AM05 run on PdPtFe₄ (F4̄3m), ↑↑↓↓ spin order finished: electronic density of states near the Fermi level (within about 0.2 eV) = 1.163 states/eV per atom, maximum spin magnetic moment on a single atom = 2.044 μB, ΔE vs. the FM-start solution = 182.3 meV per Fe atom
r²SCAN+SOC run on Pt₇Co (I4/mmm), biaxially strained by +1.6% in the (001) plane finished: electronic density of states near the Fermi level (within about 0.2 eV) = 1.031 states/eV per atom, maximum spin magnetic moment on a single atom = 2.267 μB, largest single-atom μ_orb (magnitude) = 0.050 μB
GGA-PBEsol run on Co₆FePt (Cmmm) finished: electronic density of states near the Fermi level (within about 0.2 eV) = 1.084 states/eV per atom, spin polarization ratio near the Fermi energy = -66.42 %, Voigt–Reuss–Hill shear modulus = 105.3 GPa, Hill-averaged Young's modulus = 274.5 GPa, maximum spin magnetic moment on a single atom = 2.689 μB, Voigt-Reuss-Hill Poisson ratio ν_VRH = 0.304
r²SCAN run on Zn₄Lu₃Si₂ (P6̄2m) finished: electronic density of states near the Fermi level (within about 0.2 eV) = 0.333 states/eV per atom, Voigt–Reuss–Hill shear modulus = 70.80 GPa, Hill-averaged Young's modulus = 170.4 GPa, elastic tensor component C11 = 170.8 GPa, elastic tensor component C12 = 48.42 GPa, elastic tensor component C13 = 61.81 GPa
DFT-LDA run on Au2Al (Immm), on the lattice of Cd2Al finished: electronic density of states near the Fermi level (within about 0.2 eV) = 0.389 states/eV per atom, avg. Fermi velocity v_F = 9.641 10⁵ m/s
vdW-DF-cx run on Ni₃HfSi₄ (Pm) finished: electronic density of states near the Fermi level (within about 0.2 eV) = 0.391 states/eV per atom
HSE run on LaIr2 (Fd-3m) finished: electronic density of states near the Fermi level (within about 0.2 eV) = 0.292 states/eV per atom, Voigt–Reuss–Hill shear modulus = 76.51 GPa, Hill-averaged Young's modulus = 202.6 GPa, elastic tensor component C11 = 265.5 GPa, elastic tensor component C12 = 155.1 GPa, elastic tensor component C44 = 95.20 GPa
rMS-RPBEl run on SnCr₂Nb₆ (Imm2) finished: electronic density of states near the Fermi level (within about 0.2 eV) = 0.996 states/eV per atom
WC run on Lu3PBi2 (P-3m1) finished: electronic density of states near the Fermi level (within about 0.2 eV) = 0.226 states/eV per atom
r²SCAN+rVV10 run on V₂NiSe₆ (C2/m) finished: electronic density of states near the Fermi level (within about 0.2 eV) = 0.290 states/eV per atom
SCAN run on Tl₂AsGeH (P2₁/m) finished: electronic density of states near the Fermi level (within about 0.2 eV) = 0.189 states/eV per atom
vdW-DF-cx run on MnP-type WP (Pnma), +5.4% shear strain between [001] and [100] finished: electronic density of states near the Fermi level (within about 0.2 eV) = 0.408 states/eV per atom